First-principles data

Formula  Space group  System  Theory  Remark  Result
amorphous InGaZnO_x (In/Ga/Zn molar ratio 3/2/1)  -  Zn atom (bonded to 4 O at 1.90 to 2.05 Å), defect-free, quenched sample 7  LAK on r2SCAN geometries  such values missed their lab check; a learned potential made the glass  ⁶⁷Zn quadrupole coupling C_Q (eQV_zz/h) -21.3 MHz
wurtzite BeO  P63mc  Pb on Be's site  r2SCAN with HSE06 band edges  not converged with the cell's size; spin-orbit coupling matters here, and is left out; an unsure finite-size correction; the host's gap may be too narrow  trap level E_t − E_v (4−/2−) 8.87 eV; trap depth E_c − E_t (4−/2−) 0.70 eV
α-cristobalite SiO2(101) with a single-silanol density of 4.9 nm⁻²  -  band of the O-H stretch of weakly hydrogen-bonded OH bonded to Si and Zn (one mode per cell) at the reacting site before the step Zn-O-H* + Hf(NMe2)4 → Zn-O-Hf(NMe2)3* + HNMe2 (earlier: ZnMe2 binds at O-H and loses Me as CH4, then H2O replaces the grafted group's Me with OH, releasing CH4), 1.6 nm² cell  rev-vdW-DF2  -  bond length averaged over the stretching bonds 0.982 Å
amorphous Ga-Zn oxide (Ga:Zn = 1:2)  -  O atom (neighbours Zn at 1.93 Å (which has 4 O), Zn at 1.94 Å (4 O), Zn at 1.96 Å (4 O), Zn at 2.05 Å (5 O); 2.56 Å from the defect) at an O vacancy (charge 0; the missing O was bonded to 1 Ga and 3 Zn; nearest metals Ga at 1.4 Å, Zn at 1.6 Å, Zn at 2.2 Å, Zn at 2.3 Å and Zn at 3.2 Å), 1 eV broadening, energy scale calibrated to ZnO's measured peak  LAK with a full core hole on r2SCAN geometries  not checked against measurements; a learned potential made the glass  oxygen K-edge photoabsorption cross section at peak 1 of 2 1.04 Mb; peak absorption cross section at the oxygen K edge (2nd peak out of 2) 0.48 Mb
Al(CH3)Cl2* → Al(CH3)Cl* + Cl* on the Al-terminated Ni2Al3(10-11) surface  -  -  RPBE//rev-vdW-DF2  -  activation energy (E_a) relative to the adsorbed reactant state 0.35 eV; transition-state energy relative to the gas-phase reactant -1.26 eV
a free-standing (-201) film of 6 cation layers cut from θ (C2/m) Al2O3  -  indexed on a 11.8 × 2.9 × 5.6 Å cell, 2×1 cell, with 2 H2O taken up on each face per 41 Å² cell  PBEsol on r2SCAN+rVV10 geometries  not checked against measurements  total energy referenced to the bulk alpha phase (corundum structure, R-3c) and isolated H2O molecules (T = 0 K) 74.8 meV per cation; ΔE of the parent bulk vs. α (corundum, R-3c) 94.7 meV per cation
amorphous In-Ga oxide (In:Ga = 2:1)  -  In atom (neighbours O at 2.11, 2.17, 2.23, 2.26, 2.38 and 2.61 Å; H at 1.86 Å; nearest metal Ga at 3.00 Å; 1.86 Å from the defect) at an O vacancy with one H 2.6 Å away (charge -1; as H on metal; the missing O was bonded to 2 In and 1 Ga; the metals nearest to the vacant site are In at 1.4 Å, In at 1.9 Å, Ga at 2.2 Å, In at 3.4 Å and In at 3.4 Å)  HSE06 on r2SCAN geometries  such values missed their lab check, which had only other elements; a learned potential made the glass; metals trap two of the electrons, and in HSE06 such forms are almost never as stable as charge +1  indium-115 quadrupolar coupling C_Q 249 MHz; EFG asymmetry parameter η 0.72
Al3O3N with an amorphous structure  -  reaction Al-O + NH3 → Al-NH2 + H-O of one molecule with one Al-O bond, at one 1.78 Å bond picked for a low transition state and for a low product, with the attacked Al bonded to 4 O and 1 N, and the leaving O to 3 Al at angles of 131° and 134° to the bond  transition-state theory on r2SCAN+rVV10  not checked against measurements; a learned potential made the glass; other bonds change too; includes the molecule's move from another atom, where it may react more easily; the attacked bond doesn't fully break; no tunnelling or back reaction  decadic logarithm of the kinetic prefactor in s⁻¹ with the zero-point vibrational term at 25 °C 15.1; decadic logarithm of the kinetic prefactor in s⁻¹ with the zero-point vibrational term at 400 °C 14.1; decadic logarithm of the kinetic prefactor in s⁻¹ with the zero-point vibrational term at 900 °C 13.8
fluorinated monoclinic HfO2(-111), with 18.3 F per nm²  -  one impact of a neutral 50 eV Kr atom, incident along the normal, on a line that passes 1.14 Å from F 1.0 Å above the top and 1.30 Å from Hf 0.5 Å below the top, slab at 0 K, depths below the host's highest atom, negative above it  r2SCAN molecular dynamics  one trajectory, not a mean  shortest projectile–atom distance in the 39.3 fs snapshot 1.86 Å; shortest projectile–atom distance in the 44.7 fs snapshot 1.95 Å; shortest projectile–atom distance in the 97.2 fs snapshot 2.32 Å; shortest projectile–atom distance in the 160.2 fs snapshot 2.54 Å; shortest projectile–atom distance in the 232.2 fs snapshot 3.04 Å; shortest projectile–atom distance in the 274.2 fs snapshot 3.72 Å
O diffusion along the Σ17 (530)[001] symmetric tilt grain boundary in bcc Mo  -  -  DFT-r2SCAN  this method missed its lab check; the path in the bulk is nearly flat, and its top is unsure  minimum activation energy over directions, referenced to bulk diffusion 1.11 eV; Q_gb,min − Q_bulk + E_seg -1.18 eV
reaction H2O* + I* → HI* + OH* on the Pt(111) surface  -  -  RPBE//rev-vdW-DF2  not checked against measurements  ΔE of reaction with adsorbates at infinite separation 2.18 eV
indium phosphide  -  defect pair of C on the P site and a vacancy on the P sublattice (CP–VP), charge +1, spin 1/2, about Cs symmetry, nucleus: P with 4 In at 2.53 to 2.58 Å, 2.53 Å from the atom with the most spin  DFT-HSE06  this charge is never the stable one; the isotropic part lacks core polarization  ³¹P HFC A_xx (principal value of smallest magnitude) 16.2 MHz; intermediate-magnitude principal value of the ³¹P hyperfine tensor 17.9 MHz; largest-magnitude principal value of the ³¹P hyperfine tensor 56.9 MHz
ZrO2 (polar orthorhombic, No. 29) doped with Sc and W on 6.25% and 3.12% of the cation sites respectively  -  stress-free, one quasi-random Zr29Sc2WO64 cell, single domain, axis 1 the long one and 3 along the polarization as counted from fluorite  DFT (LDA)  not checked against measurements  e33 -1.82 C/m2; e31 -1.44 C/m2; e32 -1.75 C/m2; e15 -0.22 C/m2; e24 0.77 C/m2
As dangling-bond defect (Ga2In back-bonded) in the near-interface region of the Al2O3/In0.5Ga0.5As(110) stack  -  1.0 Å into the In0.5Ga0.5As from interface 1, the upper (110) face of In0.5Ga0.5As against Al2O3, total charge 0, reaction: among the atoms of As• + HF, a step that breaks As-H and forms As-H  r2SCAN+rVV10  one path at one site in one model; a more direct path may be much lower; not checked against measurements  energy of the transition state with respect to the neutral dangling bond plus free HF 0.25 eV
zinc-blende CdTe  F-43m  Cl on Te's site next to Na on Cd's site, charge 0, C3v symmetry, atom: the defect's Cl, with 1 Na and 3 Cd as neighbours  DFT-r2SCAN  the cell may be too small  on-site IFC along the stiffest principal axis (rest of the lattice fixed) 2.58 eV/Å²; on-site IFC (intermediate axis, other atoms fixed) 1.48 eV/Å²; on-site force constant along the softest direction (all other atoms fixed) 1.38 eV/Å²
cubic dysprosium oxide  -  interstitial Ag atom (Ag(i))  DD-RSH-CAM  this charge state isn't settled  nearest-neighbour Ag–O distance, charge state -3 2.38 Å